Simulation summary

Q: What does isotropic Eliashberg theory in r2SCAN give for Ca₃Al₄Si₆ (P3̄m1)?
A: The superconducting temperature by isotropic Eliashberg theory in r2SCAN is 0.0 K.